Calculated properties

Q: What does phonons at Γ and the response to a field (r2SCAN+rVV10) give for Sn₂NaKSb₂ (space group P3m1) (temperature: 300, bands: hse06, carriers: electrons, doping: 19)?
A: The static permittivity, as AMSET was given it is 13.9 and the polar phonon's effective energy is 17 meV.

Task: estimate the phonons at Γ and the response to a field (r2SCAN+rVV10) result for In₂Ag₂Te₃S (space group C2).
Answer: static permittivity, as AMSET was given it 11.9 and polar phonon's effective energy 20 meV

Q: What does phonons at Γ and the response to a field (r2SCAN) give for CdMgBaSb₂ (space group Pnma) (temperature: 600, bands: hse06, carriers: electrons, doping: 19)?
A: The static permittivity, as AMSET was given it is 22.1 and the polar phonon's effective energy is 15 meV.

Q: What does phonons at Γ and the response to a field (r2SCAN+rVV10) give for Cd2Se3S (space group Pm)?
A: The static permittivity, as AMSET was given it is 15.3 and the polar phonon's effective energy is 19 meV.

Q: What does phonons at Γ and the response to a field (r2SCAN) give for Bi₄Cu₃La₃ (space group I-43d) (temperature: 900, bands: hse06, carriers: holes, doping: 19)?
A: The static permittivity, as AMSET was given it is 31.3 and the polar phonon's effective energy is 14 meV.

Q: What does phonons at Γ and the response to a field (r2SCAN) give for indium monosulfide (InS) (space group Pnnm) (temperature: 600, bands: hse06, carriers: electrons, doping: 19)?
A: The static permittivity, as AMSET was given it is 13.7 and the polar phonon's effective energy is 32 meV.

Q: What does phonons at Γ and the response to a field (r2SCAN) give for Sn₄PbZnNa₂ (space group P1) (temperature: 600, bands: hse06, carriers: holes, doping: 19)?
A: The static permittivity, as AMSET was given it is 31.4 and the polar phonon's effective energy is 12 meV.

Task: estimate the phonons at Γ and the response to a field (r2SCAN+rVV10) result for TaAg₃Te₄ (space group P-43m) (temperature: 300, bands: hse06, carriers: holes, doping: 19).
Answer: static permittivity, as AMSET was given it 7.2 and polar phonon's effective energy 13 meV

Task: estimate the phonons at Γ and the response to a field (r2SCAN) result for Ag2ZnIn2S5 (space group Cm).
Answer: static permittivity, as AMSET was given it 9.7 and polar phonon's effective energy 34 meV

Task: estimate the phonons at Γ and the response to a field (r2SCAN+rVV10) result for In2SiTe (space group I-42d) (temperature: 300, bands: hse06, carriers: electrons, doping: 19).
Answer: static permittivity, as AMSET was given it 15.0 and polar phonon's effective energy 20 meV

Q: What does phonons at Γ and the response to a field (r2SCAN+rVV10) give for Sn₂Mg₇Sb₂ (space group Fd-3m) (temperature: 300, bands: hse06, carriers: electrons, doping: 19)?
A: The static permittivity, as AMSET was given it is 20.9 and the polar phonon's effective energy is 18 meV.

Q: What does phonons at Γ and the response to a field (r2SCAN+rVV10) give for HgW2Se4 (space group P-3m1) (temperature: 600, bands: hse06, carriers: electrons, doping: 19)?
A: The static permittivity, as AMSET was given it is 13.4 and the polar phonon's effective energy is 17 meV.

Task: estimate the phonons at Γ and the response to a field (r2SCAN) result for Sn₃RbSb₃ (space group Pnma) (temperature: 900, bands: hse06, carriers: electrons, doping: 19).
Answer: static permittivity, as AMSET was given it 16.0 and polar phonon's effective energy 10 meV

Task: estimate the phonons at Γ and the response to a field (r2SCAN) result for ordered Cd₀.₅Zn₀.₅Sb (space group Pca2₁) (temperature: 600, bands: hse06, carriers: holes, doping: 19).
Answer: static permittivity, as AMSET was given it 30.8 and polar phonon's effective energy 9 meV

Task: estimate the phonons at Γ and the response to a field (r2SCAN) result for InMg₂LiSb₄ (space group Pc) (temperature: 600, bands: hse06, carriers: holes, doping: 19).
Answer: static permittivity, as AMSET was given it 20.6 and polar phonon's effective energy 17 meV

Q: What does phonons at Γ and the response to a field (r2SCAN+U) give for WO3 (space group P21/c) (temperature: 900, bands: hse06, carriers: electrons, doping: 19)?
A: The static permittivity, as AMSET was given it is 40.7 and the polar phonon's effective energy is 85 meV.

Task: estimate the phonons at Γ and the response to a field (r2SCAN) result for HgAg₂SiTe₄ (space group I-4) (temperature: 600, bands: hse06, carriers: electrons, doping: 19).
Answer: static permittivity, as AMSET was given it 15.5 and polar phonon's effective energy 10 meV

Q: What does phonons at Γ and the response to a field (r2SCAN+rVV10) give for KTlBi2Te4 (space group R-3m) (temperature: 600, bands: hse06, carriers: holes, doping: 19)?
A: The static permittivity, as AMSET was given it is 50.1 and the polar phonon's effective energy is 16 meV.

Task: estimate the phonons at Γ and the response to a field (r2SCAN+rVV10) result for BiCuBa₂ (space group Fm-3m) (temperature: 300, bands: hse06, carriers: electrons, doping: 19).
Answer: static permittivity, as AMSET was given it 34.3 and polar phonon's effective energy 13 meV

Task: estimate the phonons at Γ and the response to a field (r2SCAN+rVV10) result for AgInAl4Te8 (space group C2).
Answer: static permittivity, as AMSET was given it 10.2 and polar phonon's effective energy 24 meV

Q: What does phonons at Γ and the response to a field (r2SCAN+D4) give for MoPo₂ (space group P6₃/mmc) (temperature: 600, bands: hse06, carriers: electrons, doping: 19)?
A: The static permittivity, as AMSET was given it is 19.0 and the polar phonon's effective energy is 28 meV.

Q: What does phonons at Γ and the response to a field (r2SCAN) give for hexaindium heptasulfide (In₆S₇) (space group P2₁/m) (temperature: 900, bands: hse06, carriers: holes, doping: 19)?
A: The static permittivity, as AMSET was given it is 38.7 and the polar phonon's effective energy is 21 meV.

Task: estimate the phonons at Γ and the response to a field (r2SCAN) result for GePoO₄ (space group I4₁/a) (temperature: 900, bands: hse06, carriers: electrons, doping: 19).
Answer: static permittivity, as AMSET was given it 40.5 and polar phonon's effective energy 59 meV

Q: What does phonons at Γ and the response to a field (r2SCAN) give for sulvanite NbCu₃Te₄ (space group P-43m) (temperature: 900, bands: hse06, carriers: electrons, doping: 19)?
A: The static permittivity, as AMSET was given it is 9.3 and the polar phonon's effective energy is 17 meV.